Relaxed structures from a DFT study of the etch step *GaCl2 + HCl(g) → *GaCl2-Cl + H (on 1 P), where Cl is shared with Ga (HCl splitting its H-Cl bond; once the site has reacted with 2 HCl) on bare GaP(110)

They can include metastable forms and reference structures, such as a clean host or a free molecule. Learned potentials proposed many of the starting structures, and made any amorphous part.

A slab (Cl3Ga30H3P30), relaxed in r2SCAN+rVV10 with the first 24 atoms held:
66
Lattice="11.5331 0 0 0 10.8735 0 0 0 25" pbc="T T F"
P 1.923 1.507 6
P 5.767 1.509 6
P 9.61 1.507 6
P 1.922 6.945 6.001
P 5.767 6.945 6
P 9.611 6.945 6.001
Ga 0 0.376 6.609
Ga 3.845 0.375 6.609
Ga 7.688 0.375 6.609
Ga 0 5.812 6.609
Ga 3.845 5.813 6.609
Ga 7.689 5.813 6.609
Ga 1.923 2.694 8.055
Ga 5.767 2.695 8.055
Ga 9.611 2.694 8.055
P 0 4.058 8.123
P 3.844 4.06 8.124
P 7.689 4.06 8.124
Ga 1.922 8.131 8.055
Ga 5.767 8.131 8.055
Ga 9.611 8.131 8.055
P 0 9.496 8.125
P 3.844 9.496 8.125
P 7.689 9.496 8.125
P 1.94 1.328 10.014
P 5.748 1.327 9.994
P 9.608 1.356 10.048
Ga 0.01 5.459 10.038
Ga 3.838 5.488 10.016
Ga 7.689 5.475 10.024
P 9.617 6.825 10.031
P 5.763 6.849 10.068
P 1.922 6.853 10.068
Ga 0.001 10.861 10.052
Ga 7.686 10.854 10.067
Ga 3.844 10.759 10.155
Ga 5.771 2.801 11.792
Ga 1.928 2.756 11.86
P 3.837 4.092 11.905
P 7.719 4.088 11.934
P 0.036 9.42 11.95
Ga 9.61 2.677 12.01
P 11.517 4.067 11.958
Ga 9.595 8.111 12.024
P 7.646 9.445 11.973
Ga 2.08 8.152 12.099
Ga 5.623 8.152 12.099
P 3.85 9.682 12.224
Ga 11.371 0.209 13.481
Ga 0.021 5.827 13.487
Ga 7.658 5.827 13.485
Ga 7.798 0.136 13.651
Ga 3.836 5.588 13.697
P 5.946 1.588 13.798
P 1.775 1.494 13.901
P 9.609 1.504 14.122
P 1.946 6.892 14.124
P 5.727 6.877 14.121
P 9.606 6.933 14.077
H 6.5 2.582 14.642
H 1.208 2.495 14.726
Ga 3.899 1.469 14.875
Cl 3.833 3.706 15.564
Cl 7.311 9.831 15.869
H 6.071 10.282 16.088
Cl 4.194 0.142 16.606

A slab (Cl3Ga30H3P30), relaxed in r2SCAN+rVV10 with the first 24 atoms held:
66
Lattice="11.5331 0 0 0 10.8735 0 0 0 25" pbc="T T F"
P 1.923 1.507 6
P 5.767 1.509 6
P 9.61 1.507 6
P 1.922 6.945 6.001
P 5.767 6.945 6
P 9.611 6.945 6.001
Ga 0 0.376 6.609
Ga 3.845 0.375 6.609
Ga 7.688 0.375 6.609
Ga 0 5.812 6.609
Ga 3.845 5.813 6.609
Ga 7.689 5.813 6.609
Ga 1.923 2.694 8.055
Ga 5.767 2.695 8.055
Ga 9.611 2.694 8.055
P 0 4.058 8.123
P 3.844 4.06 8.124
P 7.689 4.06 8.124
Ga 1.922 8.131 8.055
Ga 5.767 8.131 8.055
Ga 9.611 8.131 8.055
P 0 9.496 8.125
P 3.844 9.496 8.125
P 7.689 9.496 8.125
P 1.951 1.337 10.015
P 5.745 1.334 10.009
P 9.613 1.35 10.034
Ga 0.007 5.466 10.034
Ga 3.842 5.48 10.022
Ga 7.674 5.464 10.041
P 9.609 6.819 10.027
Ga 0.016 10.871 10.047
Ga 7.678 10.863 10.048
P 5.759 6.846 10.066
P 1.923 6.852 10.069
Ga 3.85 10.752 10.159
Ga 9.596 2.723 11.943
Ga 1.928 2.778 11.852
Ga 5.754 2.768 11.851
P 3.844 4.102 11.928
P 0.041 9.44 11.946
P 7.644 9.407 11.931
P 7.693 4.089 11.959
P 11.517 4.087 11.964
Ga 9.618 8.105 12.016
Ga 5.612 8.118 12.115
Ga 2.087 8.154 12.1
P 3.857 9.675 12.222
Ga 7.754 0.191 13.464
Ga 11.414 0.22 13.491
Ga 0.038 5.857 13.5
Ga 7.711 5.732 13.642
Ga 3.868 5.595 13.739
P 5.858 1.495 13.877
P 1.757 1.551 13.906
P 9.566 1.476 14.038
P 1.969 6.906 14.123
P 5.768 6.883 14.138
P 9.635 6.975 14.062
H 1.153 2.548 14.711
H 6.459 2.48 14.694
Ga 3.818 1.494 15.027
H 8.862 3.08 15.146
Cl 3.848 3.792 15.544
Cl 8.177 4.108 15.743
Cl 3.819 0.423 16.872

A slab (Cl3Ga30H3P30), relaxed in r2SCAN+rVV10 with the first 24 atoms held:
66
Lattice="11.5331 0 0 0 10.8735 0 0 0 25" pbc="T T F"
P 1.923 1.507 6
P 5.767 1.509 6
P 9.61 1.507 6
P 1.922 6.945 6.001
P 5.767 6.945 6
P 9.611 6.945 6.001
Ga 0 0.376 6.609
Ga 3.845 0.375 6.609
Ga 7.688 0.375 6.609
Ga 0 5.812 6.609
Ga 3.845 5.813 6.609
Ga 7.689 5.813 6.609
Ga 1.923 2.694 8.055
Ga 5.767 2.695 8.055
Ga 9.611 2.694 8.055
P 0 4.058 8.123
P 3.844 4.06 8.124
P 7.689 4.06 8.124
Ga 1.922 8.131 8.055
Ga 5.767 8.131 8.055
Ga 9.611 8.131 8.055
P 0 9.496 8.125
P 3.844 9.496 8.125
P 7.689 9.496 8.125
P 1.943 1.339 10.011
P 5.745 1.334 10.009
P 9.61 1.363 10.048
Ga 0.01 5.462 10.034
Ga 3.846 5.479 10.02
Ga 7.678 5.459 10.043
P 9.611 6.816 10.032
Ga 0.007 10.871 10.047
Ga 7.683 10.867 10.048
P 1.927 6.847 10.066
P 5.763 6.848 10.064
Ga 3.842 10.762 10.15
Ga 1.935 2.768 11.859
Ga 5.756 2.762 11.856
P 3.847 4.1 11.923
P 0.045 9.43 11.938
P 7.645 9.423 11.938
Ga 9.606 2.702 12
P 7.696 4.076 11.965
P 11.521 4.075 11.957
Ga 9.614 8.118 12.011
Ga 2.083 8.153 12.092
Ga 5.6 8.151 12.089
P 3.843 9.691 12.213
Ga 7.834 0.212 13.469
Ga 11.395 0.218 13.471
Ga 0.036 5.835 13.487
Ga 7.649 5.787 13.56
Ga 3.851 5.6 13.727
P 1.778 1.522 13.895
P 5.907 1.503 13.883
P 9.613 1.499 14.117
P 1.951 6.907 14.119
P 5.733 6.924 14.109
P 9.615 6.941 14.051
H 1.177 2.518 14.704
H 6.508 2.501 14.688
Ga 3.846 1.497 15.003
Cl 3.869 3.807 15.527
Cl 7.9 4.514 16.129
H 8.675 5.535 16.275
Cl 3.849 0.455 16.869

A slab (Cl3Ga30H3P30), relaxed in r2SCAN+rVV10 with the first 24 atoms held:
66
Lattice="11.5331 0 0 0 10.8735 0 0 0 25" pbc="T T F"
P 1.923 1.507 6
P 5.767 1.509 6
P 9.61 1.507 6
P 1.922 6.945 6.001
P 5.767 6.945 6
P 9.611 6.945 6.001
Ga 0 0.376 6.609
Ga 3.845 0.375 6.609
Ga 7.688 0.375 6.609
Ga 0 5.812 6.609
Ga 3.845 5.813 6.609
Ga 7.689 5.813 6.609
Ga 1.923 2.694 8.055
Ga 5.767 2.695 8.055
Ga 9.611 2.694 8.055
P 0 4.058 8.123
P 3.844 4.06 8.124
P 7.689 4.06 8.124
Ga 1.922 8.131 8.055
Ga 5.767 8.131 8.055
Ga 9.611 8.131 8.055
P 0 9.496 8.125
P 3.844 9.496 8.125
P 7.689 9.496 8.125
P 1.939 1.341 10.014
P 5.747 1.335 10.007
Ga 0.011 5.457 10.036
Ga 3.846 5.479 10.019
Ga 7.68 5.456 10.05
P 9.614 6.81 10.028
Ga 0.004 10.869 10.05
Ga 7.687 10.867 10.046
P 9.61 1.366 10.05
P 1.927 6.846 10.067
P 5.763 6.846 10.061
Ga 3.84 10.77 10.146
Ga 1.934 2.773 11.86
Ga 5.765 2.763 11.855
P 3.851 4.098 11.924
P 0.039 9.427 11.943
P 7.658 9.405 11.922
Ga 9.601 2.706 12.003
P 7.695 4.089 11.984
P 11.519 4.078 11.966
Ga 9.618 8.086 12.021
Ga 2.08 8.159 12.088
Ga 5.599 8.163 12.074
P 3.84 9.698 12.208
Ga 7.854 0.182 13.457
Ga 11.397 0.218 13.477
Ga 0.022 5.839 13.498
Ga 7.652 5.79 13.608
Ga 3.85 5.637 13.689
P 1.787 1.524 13.898
P 5.916 1.456 13.851
P 9.61 1.494 14.118
P 1.947 6.913 14.117
P 9.615 6.949 14.084
P 5.726 6.951 14.094
H 6.529 2.424 14.679
H 1.208 2.517 14.727
Ga 3.868 1.422 14.972
Cl 3.967 3.782 15.529
H 6.171 4.335 15.999
Cl 7.472 4.426 16.047
Cl 3.867 0.402 16.849
